Simulation summary

DFT-PBEsol run on ZrNbO₄ (zirconium niobium oxide) (space group C2/m), (001) slab, 12.8 Å thick film (remark: doubtful: a missing or small moment may come from starting with too little spin, or none) finished: workfunction = 2.48 eV
vdW-DF-C09 run on ScHfIrPd intermetallic (space group F4̄3m), (110) slab, 11.5 Å thick film finished: workfunction = 3.55 eV
DFT-PBEsol run on LaPtGa₂ intermetallic (space group Cmcm), (100) slab, 8.7 Å thick film finished: workfunction = 3.69 eV
DFT-PBEsol run on InAl₃Sb₄ (indium aluminum antimonide) (space group Cm), (010) slab, 6.6 Å thick film (remark: doubtful) finished: workfunction = 4.87 eV